Calculated properties

formula, symmetry, case, lab value, functional, remark, result
Bi1 Cu1 In1 Sn1, P3m1, -, -, LAK, doubtful, mean carrier speed at the Fermi energy 8.490 10⁵ m/s
B2 CoFe, Pm-3m, -, -, WC, doubtful, mean carrier speed at the Fermi energy 3.445 10⁵ m/s
Se3 W1, Pm-3m, -, -, rev-vdW-DF2, doubtful, mean carrier speed at the Fermi energy 5.496 10⁵ m/s; energy relative to the P-421m phase 233.4 meV/atom
Cd1 Hg1 S1 Te1, P4/mmm, -, -, RPBE, doubtful, mean carrier speed at the Fermi energy 6.806 10⁵ m/s
Au1 Ga1 S1 Se1, Cm, -, -, PBE+D3(BJ), -, mean carrier speed at the Fermi energy 2.919 10⁵ m/s
InAlP2, P-6m2, -, -, PBE+D3(BJ), -, mean carrier speed at the Fermi energy 3.610 10⁵ m/s
L12 Ag3In, -, -0.8% (111) biaxial strain, -, DFT-PBE, -, mean carrier speed at the Fermi energy 11.79 10⁵ m/s; average in-plane stress (tensile positive) -0.490 GPa
Ni1 W2, Fm-3m, -, -, PBE+SOC, doubtful, mean carrier speed at the Fermi energy 3.400 10⁵ m/s
B2 AuMg, -, -, -, MS2, doubtful, mean carrier speed at the Fermi energy 13.48 10⁵ m/s
simple cubic Bi, Pm-3m, -, -, DFT-r2SCAN, doubtful, mean carrier speed at the Fermi energy 17.61 10⁵ m/s
Hf1 N1, P63/mmc, +1.2% axial strain in the [0001] direction, -, DFT-PBE, doubtful, mean carrier speed at the Fermi energy 5.001 10⁵ m/s
omega-phase Ti, -, -, -, DFT-r2SCAN, -, mean carrier speed at the Fermi energy 2.246 10⁵ m/s
In1 O2 W1, R-3m, -, -, DFT-r2SCAN, doubtful, mean carrier speed at the Fermi energy 6.826 10⁵ m/s
Mg, Im-3m, -, -, r2SCAN+D3(BJ), doubtful, mean carrier speed at the Fermi energy 11.13 10⁵ m/s
Ag, Fm-3m, -, plasma energy 9.12 eV (Drude model), TPSS, -, mean carrier speed at the Fermi energy 14.28 10⁵ m/s; directionally averaged bare plasma frequency 9.253 eV; direction-averaged ρλ 8.338 10⁻¹⁶ Ω m²
Al1 Cu1 Ni1 Ru1, P4mm, -, -, LAK, doubtful, mean carrier speed at the Fermi energy 3.014 10⁵ m/s
TiGe, P63/mmc, -, -, DFT-PBEsol, doubtful, mean carrier speed at the Fermi energy 3.194 10⁵ m/s
Al2 Ti1, Fm-3m, -, -, DFT-PBE, -, mean carrier speed at the Fermi energy 4.071 10⁵ m/s
Cu3Au, Pm-3m, on the lattice of Ag3Au, -, revPBE, doubtful, mean carrier speed at the Fermi energy 8.159 10⁵ m/s
rock-salt TaN, -, -, -, LAK, doubtful, mean carrier speed at the Fermi energy 9.750 10⁵ m/s
LiInAuSn, F-43m, -, -, BLYP, doubtful, mean carrier speed at the Fermi energy 8.585 10⁵ m/s
Al1 C1 In1, F-43m, -, -, PBE+D3, doubtful, mean carrier speed at the Fermi energy 10.59 10⁵ m/s
hcp Ni, P63/mmc, -, -, DFT-PBE, doubtful, mean carrier speed at the Fermi energy 1.918 10⁵ m/s
In2 S1 Te1, P4/mmm, -, -, LDA+SOC, doubtful, mean carrier speed at the Fermi energy 6.668 10⁵ m/s
Cd1 Te1, P63/mmc, -, -, PBE+D3(BJ), -, mean carrier speed at the Fermi energy 4.584 10⁵ m/s
ZrSe, P63/mmc, on the lattice of ZrTe, -, LAK, doubtful, mean carrier speed at the Fermi energy 3.070 10⁵ m/s
L11 NiCu, R-3m, -, -, AM05, -, mean carrier speed at the Fermi energy 3.340 10⁵ m/s; maximum local spin moment 0.187 μ_B
Mn2SeTe, P-6m2, -, -, DFT (LDA), -, mean carrier speed at the Fermi energy 2.801 10⁵ m/s; maximum local spin moment 3.701 μ_B
As2 Mo1, I4/mmm, -, -, DFT (LDA), doubtful, mean carrier speed at the Fermi energy 5.661 10⁵ m/s
As1 Nb1 P1 Ta1, Imm2, -, -, WC, doubtful, mean carrier speed at the Fermi energy 3.150 10⁵ m/s
La3Pb, Pm-3m, -, -, DFT (LDA), doubtful, mean carrier speed at the Fermi energy 3.572 10⁵ m/s
Ga1 In1, R-3m, -, -, DFT-PBE, -, mean carrier speed at the Fermi energy 13.98 10⁵ m/s